{"compound": "perovskite SrTiO3 with 2 substitutional Ga_Ti and 1 V_O in 4 formula units", "system": "lowest arrangement found, stress-free, space group Amm2", "method": "HSE06 on r²SCAN+rVV10 geometries", "remark": "not checked against measurements", "calculated E_gap [eV]": 4.52}
{"compound": "w-GaN:Sc with Sc at 25% of cation sites, located in every other (0001) cation plane", "system": "Ga36Sc12N48 supercell, cell shape and volume relaxed to zero stress", "method": "GGA-PBEsol", "remark": "the same calculation in HSE06 missed its lab check", "calculated E_gap (counting any defect levels) [eV]": 2.24}
{"compound": "polar orthorhombic (space group No. 29) HfO2 co-substituted with Gd (12.5% of cation sites) and Ti (6.25% of cation sites) plus compensating O-site vacancies (3.12% of O sites)", "system": "zero stress, single Hf26Gd4Ti2O62 SQS cell, homogeneous polarization switching with polar and spacer layers interchanged", "method": "HSE06 on r²SCAN+rVV10 geometries", "remark": "the polar phase is strongly distorted; 4f levels left out", "calculated E_gap (at the transition state) [eV]": 4.57}
{"compound": "La- and Ta-codoped o-Hf0.5Zr0.5O2 (Pca2₁), La at 12.5% and Ta at 12.5% of the cation sublattice", "system": "no applied stress, one quasirandom Hf12Zr12La4Ta4O64 supercell, single-domain homogeneous reversal, Pbcm-mediated, O crossing from one side of the cation planes to the other", "method": "HSE06 on r²SCAN+rVV10 geometries", "remark": "the polar phase is strongly distorted", "calculated E_gap (at the transition state) [eV]": 4.83}
{"compound": "a (001) superlattice of anatase TiO2 and SnO2", "system": "2 and 2 cation planes in turn, stress-free, space group Pmma", "method": "HSE06 on r²SCAN+rVV10 geometries", "remark": "not checked against measurements", "calculated E_gap [eV]": 3.65}
{"compound": "In-doped wurtzite Al0.83Sc0.17N with In on 16.7% of cation sites", "system": "zero stress, one Al32Sc8In8N48 special quasirandom structure (SQS)", "method": "r²SCAN", "remark": "the same calculation in HSE06 missed its lab check", "calculated E_gap (counting any defect levels) [eV]": 3.22}
{"compound": "wurtzite AlN with 16.7% Zn and 16.7% Hf on the cation sublattice", "system": "zero stress, one Al32Zn8Hf8N48 special quasirandom structure (SQS)", "method": "GGA-PBEsol", "remark": "the same calculation in HSE06 missed its lab check", "calculated E_gap (counting any defect levels) [eV]": 2.02}
{"compound": "Ce:HfO2 in the antipolar Pbca phase, 6.25 cation% Ce", "system": "epitaxial constraint: polar phase (111), biaxial strain +3%, orientation of lowest energy for this phase, 1 SQS, Hf30Ce2O64", "method": "r²SCAN", "remark": "not checked against measurements", "calculated E_gap (counting any defect levels) [eV]": 2.24}
{"compound": "monoclinic (P21/c) Hf0.5Zr0.5O2 with Sc on 6.25% of cation sites and F on 3.12% of anion sites", "system": "zero stress, one Hf15Zr15Sc2O62F2 special quasirandom structure (SQS)", "method": "HSE", "remark": "not checked against measurements", "calculated E_gap (counting any defect levels) [eV]": 5.50}
{"compound": "rutile TiO2 with 2 Ti replaced by Al and 1 oxygen vacancy in a supercell of 16 formula units", "system": "lowest arrangement found, (101) film strained 50% of the way to the lattice of RuO2, space group P1", "method": "DFT-LDA", "remark": "not checked against measurements; the rutile cell can't hold a distortion that may lower it; for one orientation of the dopants", "calculated E_gap [eV]": 1.94}
{"compound": "Zn-doped anatase TiO2 with 1 Zn substituting for Ti and 1 oxygen vacancy per 12 formula units", "system": "most stable configuration found, cell and ions fully relaxed, Cm symmetry", "method": "DD-PBE0 on r²SCAN+rVV10 geometries", "remark": "not checked against measurements", "calculated E_gap [eV]": 4.02}
{"compound": "Y-doped wurtzite Al0.67Sc0.33N with Y on 4.17% of cation sites", "system": "zero stress, one Al30Sc16Y2N48 special quasirandom structure (SQS)", "method": "HSE", "remark": "this method missed its lab check", "calculated E_gap (counting any defect levels) [eV]": 4.52}
{"compound": "Y-doped SrTiO3 perovskite with 1 Y on Ti sites and 1 interstitial hydrogen per 8 f.u.", "system": "lowest in energy of the arrangements tried, cell shape and volume relaxed, space group P1", "method": "HSE06 on r²SCAN+rVV10 geometries", "remark": "not checked against measurements", "calculated E_gap [eV]": 3.68}
{"compound": "perovskite SrTiO3 with 1 Ba for Sr in 4 formula units", "system": "(001) film at -2% biaxial strain, space group Cmm2", "method": "HSE06 on r²SCAN+rVV10 geometries", "remark": "not checked against measurements; for one orientation of the dopants; its symmetry isn't settled", "calculated E_gap [eV]": 3.45}
{"compound": "the 180° domain wall on (100) in polar orthorhombic (Pca21) HfO2", "system": "with the tetragonal pattern reversed and the polar layers in register, at +2% biaxial strain across the polar axis", "method": "r²SCAN+rVV10", "remark": "not checked against measurements", "calculated E_gap (of a single domain, on the supercell's k-mesh) [eV]": 4.97, "calculated E_gap (with the walls, on the supercell's k-mesh) [eV]": 4.83, "VBM shift relative to a single domain [eV]": 0.02, "CBM relative to the single-domain CBM [eV]": -0.12}
{"compound": "Si-substituted Pbcn HfO2 (3.12% of cation sites) containing uncompensated O-site vacancies on 3.12% of O sites", "system": "zero stress, one Hf31SiO62 special quasirandom structure (SQS)", "method": "HSE06 on r²SCAN+rVV10 geometries", "remark": "not checked against measurements", "calculated E_gap (counting any defect levels) [eV]": 1.99}
{"compound": "Ce-doped monoclinic Hf0.5Zr0.5O2 (P21/c) with 12.5% of cation sites substituted", "system": "epitaxial constraint: polar phase (001), biaxial strain +2%, orientation of lowest energy for this phase, 1 SQS, Hf14Zr14Ce4O64", "method": "HSE06 on r²SCAN+rVV10 geometries", "remark": "not checked against measurements", "calculated E_gap (counting any defect levels) [eV]": 3.94}
{"compound": "Er-doped, O-deficient tetragonal HfO2 (P42/nmc) with Er on 6.25% of cation sites and compensating vacancies on 1.56% of O sites", "system": "epitaxial constraint: polar phase (001), biaxial strain -2%, orientation of lowest energy for this phase, 1 SQS, Hf30Er2O63", "method": "r²SCAN", "remark": "not checked against measurements; 4f levels left out", "calculated E_gap (counting any defect levels) [eV]": 4.88}
{"compound": "antipolar orthorhombic (Pbca) ZrO2 with Gd on 6.25% of the cation sites and Ta on 6.25% of the cation sites", "system": "stress-free, one quasi-random Zr28Gd2Ta2O64 cell", "method": "r²SCAN", "remark": "not checked against measurements; 4f levels left out", "calculated E_gap (counting any defect levels) [eV]": 4.10}
{"compound": "Tm-substituted polar orthorhombic Hf0.5Zr0.5O2 with Tm on 18.8% of cation sites and 4.69% of the O sites vacant to compensate it", "system": "zero stress, one Hf13Zr13Tm6O61 special quasirandom structure (SQS)", "method": "HSE", "remark": "not checked against measurements; the polar phase is strongly distorted; 4f levels left out", "calculated E_gap (counting any defect levels) [eV]": 4.98}
{"compound": "antipolar orthorhombic (Pbca) ZrO2 with Ni on 9.38% of the cation sites and compensating vacancies on 4.69% of the O sites", "system": "stress-free, one quasi-random Zr29Ni3O61 cell", "method": "HSE06 on r²SCAN+rVV10 geometries", "remark": "not checked against measurements", "calculated E_gap (counting any defect levels) [eV]": 4.12}
{"compound": "Si:ZrO2 in the antipolar Pbca phase, 18.8 cation% Si", "system": "zero stress, one Zr26Si6O64 special quasirandom structure (SQS)", "method": "HSE06 on r²SCAN+rVV10 geometries", "remark": "not checked against measurements", "calculated E_gap (counting any defect levels) [eV]": 5.06}
{"compound": "cubic rocksalt (B1) Al0.75Sc0.25N with 16.7% gallium substitution on the cation sublattice", "system": "zero stress, one Al28Sc12Ga8N48 special quasirandom structure (SQS)", "method": "r²SCAN", "remark": "the same calculation in HSE06 missed its lab check", "calculated E_gap (counting any defect levels) [eV]": 2.36}
{"compound": "wurtzite AlN with 37.5% Zn and 12.5% Mo on the cation sublattice", "system": "zero stress, one Al24Zn18Mo6N48 special quasirandom structure (SQS)", "method": "HSE", "remark": "this method missed its lab check; only r2SCAN+rVV10 found the lowest electronic state; an electronic state is unsure", "calculated E_gap (counting any defect levels) [eV]": 0.58}